Calculated properties

Q: What does harmonic transition-state theory on rev-vdW-DF2 give for the surface reaction Al(N(CH3)2)Cl(ads) → Al(N(CH3)2)(ads) + Cl(ads) on RuAl(110) with Al/Ru termination (remark: this method missed its lab check on barriers)?
A: The 200 °C forward rate constant, log10(k/s⁻¹) is 9.4, the 300 °C forward rate constant, log10(k/s⁻¹) is 9.8, the 400 °C forward rate constant, log10(k/s⁻¹) is 10.2 and the log10 k_b (s⁻¹ per site, unit coverages) at 300 °C is 11.1.

Task: estimate the harmonic transition-state theory on optB88-vdW//rev-vdW-DF2 result for the reaction Si2H6* → SiH3SiH2* + H* on Si-terminated Mo3Si(110) precovered with 3.0 CO per nm² (1.35 nm² cell) (remark: the same calculation in rev-vdW-DF2 missed its lab check on clean surfaces' barriers; an adsorbate has partly split; the saddle has no imaginary mode on a rigid slab).
Answer: 200 °C forward rate constant, log10(k/s⁻¹) 11.1, 300 °C forward rate constant, log10(k/s⁻¹) 11.3, 400 °C forward rate constant, log10(k/s⁻¹) 11.5 and log10 k_b (s⁻¹ per site, unit coverages) at 300 °C 9.3

Q: What does harmonic transition-state theory on r2SCAN+rVV10//rev-vdW-DF2 give for the reaction Cu(acac)* → Cu* + acac* on Al/Cu-terminated η2-CuAl(001) (axes b < c < a) (acac: acetylacetonate) (remark: the same calculation in rev-vdW-DF2 missed its lab check on barriers)?
A: The 200 °C forward rate constant, log10(k/s⁻¹) is 6.7, the 300 °C forward rate constant, log10(k/s⁻¹) is 8.1, the 400 °C forward rate constant, log10(k/s⁻¹) is 9.1 and the log10 k_b (s⁻¹ per site, unit coverages) at 300 °C is 8.4.

Q: What does harmonic transition-state theory on optB88-vdW//rev-vdW-DF2 give for the reaction MoOCl3* → MoOCl2* + Cl* on Mo(110) precovered with 10.7 NH per nm² (1.12 nm² cell) (remark: the same calculation in rev-vdW-DF2 missed its lab check on clean surfaces' barriers; the layer rearranges into a higher form than its reference, and a lower one may exist; it may split as it lands; may be too fast, as any rise to the separated fragments isn't counted)?
A: The 200 °C forward rate constant, log10(k/s⁻¹) is 8.6, the 300 °C forward rate constant, log10(k/s⁻¹) is 9.3 and the 400 °C forward rate constant, log10(k/s⁻¹) is 9.7.

Task: estimate the harmonic transition-state theory on optB88-vdW//rev-vdW-DF2 result for the reaction SiH* → H* + Si* on Rh(100) (remark: the same calculation in rev-vdW-DF2 missed its lab check on barriers; the saddle is mainly another motion than the bond's breaking).
Answer: 200 °C forward rate constant, log10(k/s⁻¹) 7.3, 300 °C forward rate constant, log10(k/s⁻¹) 8.3, 400 °C forward rate constant, log10(k/s⁻¹) 9.1 and log10 k_b (s⁻¹ per site, unit coverages) at 300 °C 6.3

Task: estimate the harmonic transition-state theory on rev-vdW-DF2 result for SiH3N(CH3)2* → SiH2N(CH3)2* + H* on Si-terminated PtSi(011) (b < a < c) with 5.1 F nm⁻² preadsorbed (simulation cell of 1.58 nm² in the surface plane) (remark: this method missed its lab check on clean surfaces' barriers; the surface itself rearranges; the layer rearranges into a higher form than its reference, and a lower one may exist; DFT didn't follow the whole path; may be too fast, as any rise to the separated fragments isn't counted).
Answer: 200 °C forward rate constant, log10(k/s⁻¹) 7.4, 300 °C forward rate constant, log10(k/s⁻¹) 8.1 and 400 °C forward rate constant, log10(k/s⁻¹) 8.6

Q: What does harmonic transition-state theory on rev-vdW-DF2 give for the reaction HCHO* → CH2* + O* on Ir(111) precovered with 1.9 (Cp) per nm² (1.61 nm² cell) (remark: this method missed its lab check on clean surfaces' barriers; the layer has a lower arrangement that the search missed)?
A: The 200 °C forward rate constant, log10(k/s⁻¹) is 2.8, the 300 °C forward rate constant, log10(k/s⁻¹) is 4.6 and the 400 °C forward rate constant, log10(k/s⁻¹) is 5.9.

Task: estimate the harmonic transition-state theory on rev-vdW-DF2 result for dissociation of adsorbed AlI3 into AlI2* and I* on the Al/Ir-terminated (110) surface of IrAl at an I precoverage of 4.9 nm⁻² (simulation cell of 1.02 nm² in the surface plane) (remark: this method missed its lab check on clean surfaces' barriers; may be too fast, as any rise to the separated fragments isn't counted).
Answer: 200 °C forward rate constant, log10(k/s⁻¹) 7.5, 300 °C forward rate constant, log10(k/s⁻¹) 8.4 and 400 °C forward rate constant, log10(k/s⁻¹) 9.0